First-principles data

| Formula | Symmetry | Case | Functional | Quadrupole splitting (Ir) [mm/s] | Field gradient Vzz (Ir) [×10²¹ V/m²] | Field gradient's asymmetry (Ir) |
|---|---|---|---|---|---|---|
| CaFeIrP2 | I-4m2 | 193Ir Mössbauer spectrum | r²SCAN | 1.16 | 7.54 | 0.01 |